{"formula": "NbRhCo₂Ni₂", "sg": "Imm2", "xc": "HISS", "remark": "doubtful: the cells may be in different spin or electronic states, so their differences needn't come from the stated change", "energy relative to the composition-weighted average of NbRhNi₄ and NbRhCo₄ in their F-43m forms [meV per atom]": -137.7}